Computed values

Calculations on Cl on O's site in a stack of amorphous HfO2 between TiN(001) electrodes (2.4 Å from the electrode's outer plane at interface 1, at a site bonded to 2 Hf + 1 Ti, 8.6×10¹³ per cm²) with PBEsol (remark: one site in one model) yield a Bader electron transfer from the defect to the electrode of 0.42 and a Bader charge of the Cl atom of -0.69 e.